compound; space group; theory; result
intermetallic MgAuZn2; I4/mmm; PET-MAD-S 1.6 (machine-learned potential); "elastic constant C44 26.94 GPa; Poisson's ratio (Hill average) 0.370; longitudinal speed of sound in a polycrystal 3.455 km/s; transverse speed of sound in a polycrystal 1.569 km/s; elastic Debye temperature 209.8 K"
ScNiCu; I4mm; PET-OMat-S (machine-learned potential); "elastic constant C44 49.26 GPa; Poisson's ratio (Hill average) 0.352"
FeCo3Ni8; P-31m; MACE-MPA-0 (machine-learned potential); "elastic constant C44 79.59 GPa; Poisson's ratio (Hill average) 0.301; longitudinal speed of sound in a polycrystal 6.161 km/s; transverse speed of sound in a polycrystal 3.285 km/s; elastic Debye temperature 490.5 K"
Ta4NbC4 (tantalum niobium carbide); I4/m; PET-OMat-S (machine-learned potential); "elastic constant C44 142.0 GPa; Poisson's ratio (Hill average) 0.256; longitudinal speed of sound in a polycrystal 6.166 km/s; transverse speed of sound in a polycrystal 3.533 km/s; elastic Debye temperature 505.8 K"
Y2MnGa3; P63/mmc; PET-OMat-S (machine-learned potential); "elastic constant C44 45.46 GPa; Poisson's ratio (Hill average) 0.232"
Mn2Rh6B (manganese rhodium boride); Fm-3m; GGA-PBEsol; "elastic constant C44 110.9 GPa; largest spin moment on one atom 3.541 μB; Poisson's ratio (Hill average) 0.303; longitudinal speed of sound in a polycrystal 5.963 km/s; transverse speed of sound in a polycrystal 3.170 km/s; elastic Debye temperature 449.3 K"
CaLaPd2As2; P-3m1; PET-OMat-S (machine-learned potential); "elastic constant C44 26.60 GPa; Poisson's ratio (Hill average) 0.340; longitudinal speed of sound in a polycrystal 4.063 km/s; transverse speed of sound in a polycrystal 2.001 km/s; elastic Debye temperature 237.7 K"
SrInSnH; P3m1; PET-OMAD-S+D3(BJ) (machine-learned potential); "elastic constant C44 28.43 GPa; Poisson's ratio (Hill average) 0.271; longitudinal speed of sound in a polycrystal 3.445 km/s; transverse speed of sound in a polycrystal 1.931 km/s; elastic Debye temperature 226.9 K"
Au5Cu3; P4/mmm; MACE-MPA-0 (machine-learned potential); "elastic constant C44 44.71 GPa; Poisson's ratio (Hill average) 0.400; longitudinal speed of sound in a polycrystal 3.314 km/s; transverse speed of sound in a polycrystal 1.351 km/s; elastic Debye temperature 181.2 K"
ScIn2AlN4 (scandium indium aluminum nitride); I-4; PET-OMat-S (machine-learned potential); "elastic constant C44 81.48 GPa; Poisson's ratio (Hill average) 0.312; longitudinal speed of sound in a polycrystal 6.443 km/s; transverse speed of sound in a polycrystal 3.366 km/s; elastic Debye temperature 462.9 K"
Sc3Zn4Si2 (scandium zinc silicide); P-62m; MACE-MPA-0 (machine-learned potential); "elastic constant C44 82.81 GPa; Poisson's ratio (Hill average) 0.218; longitudinal speed of sound in a polycrystal 5.816 km/s; transverse speed of sound in a polycrystal 3.491 km/s; elastic Debye temperature 449.4 K"
B4PAsSb2; R3m; PET-MAD-S 1.6 (machine-learned potential); "elastic constant C44 90.80 GPa; Poisson's ratio (Hill average) 0.184; Vickers hardness (empirical estimate) 15.18 GPa; longitudinal speed of sound in a polycrystal 6.982 km/s; transverse speed of sound in a polycrystal 4.343 km/s; elastic Debye temperature 574.1 K"
intermetallic FeCo5Ni2; I4/mmm; EAM (force field); "elastic constant C44 107.2 GPa; Poisson's ratio (Hill average) 0.339; longitudinal speed of sound in a polycrystal 5.382 km/s; transverse speed of sound in a polycrystal 2.658 km/s; elastic Debye temperature 397.8 K"
Co3Ni3Cu; P63/m; MACE-MPA-0 (machine-learned potential); "elastic constant C44 70.75 GPa; Poisson's ratio (Hill average) 0.302; longitudinal speed of sound in a polycrystal 5.830 km/s; transverse speed of sound in a polycrystal 3.106 km/s; elastic Debye temperature 463.4 K"
Cs2MgCdSb2 (cesium magnesium cadmium antimonide); P-4m2; GGA-PBEsol; "elastic constant C44 6.87 GPa; Poisson's ratio (Hill average) 0.254; longitudinal speed of sound in a polycrystal 2.605 km/s; transverse speed of sound in a polycrystal 1.496 km/s; elastic Debye temperature 150.9 K"
Sc2LiAl2; P4/mbm; PET-OMAD-S (machine-learned potential); "elastic constant C44 59.27 GPa; highest zone-centre vibration of the computed cell 433.4 cm⁻¹; Poisson's ratio (Hill average) 0.320; longitudinal speed of sound in a polycrystal 5.755 km/s; transverse speed of sound in a polycrystal 2.961 km/s; elastic Debye temperature 364.9 K"